DFT results

| Crystal | Space group | Case | Theory | Remark | Result |
|---|---|---|---|---|---|
| CaIrLa2 | - | (11-20) film, ca. 8 Å thick, in the ordered crystal's own setting, outermost Ca sites occupied by Sr | PBEsol | - | density of states within about 0.2 eV of the Fermi energy 1.181 states/eV per atom |
| SrMgZnGe2 | I-4m2 | (100) surface, 10.9 Å film | PBEsol | - | density of states within about 0.2 eV of the Fermi energy 0.410 states/eV per atom |
| O8Rb | C2/m, monoclinic | (100) slab, 10.5 Å thin film | TM | - | density of states within about 0.2 eV of the Fermi energy 0.388 states/eV per atom |
| Ag3Te2 | P-421m, tetragonal | - | r2SCAN | - | density of states within about 0.2 eV of the Fermi energy 0.778 states/eV per atom |
| In2IrLa | Cmcm, orthorhombic | (001) slab, 8.1 Å thin film | r²SCAN-L | - | density of states within about 0.2 eV of the Fermi energy 0.746 states/eV per atom |
| NiSn2 | Pnma, orthorhombic | (010) slab, 4.0 Å thin film | HSE06 | doubtful | density of states within about 0.2 eV of the Fermi energy 0.519 states/eV per atom |
| CuNi4 | I4/m, tetragonal | (110) slab, 7.8 Å thin film | HSE12s | doubtful: the cells may be in different spin or electronic states, so their differences needn't come from the stated change | density of states within about 0.2 eV of the Fermi energy 0.210 states/eV per atom; spin polarization near the Fermi level -2.86 %; largest local magnetic moment (spin contribution) 1.065 μB |
| InLa3Ru | - | (10-10) film, ca. 13 Å thick, in the ordered crystal's own setting, outermost La sites occupied by Sc | r2SCAN | - | density of states within about 0.2 eV of the Fermi energy 0.712 states/eV per atom |
| Fe3PtNi2 | P4/mmm | - | PBEsol | - | density of states within about 0.2 eV of the Fermi energy 0.690 states/eV per atom; spin polarization near the Fermi level -46.32 %; arithmetic mean of the Voigt and Reuss shear moduli 107.2 GPa; Hill Young's modulus EH 276.8 GPa; elastic tensor component C11 421.7 GPa; elastic tensor component C12 77.27 GPa |
| BY | Cmcm, orthorhombic | (100) slab, 5.3 Å thin film | HSE06 | - | density of states within about 0.2 eV of the Fermi energy 0.409 states/eV per atom |
| SbTe2Ti2 | R-3m, rhombohedral | sheet, 1 layer thick | rVV10 | - | density of states within about 0.2 eV of the Fermi energy 0.736 states/eV per atom |
| AuBa2Cu | R3m, rhombohedral | (11-20) slab, 6.8 Å thin film | LDA | - | density of states within about 0.2 eV of the Fermi energy 0.524 states/eV per atom |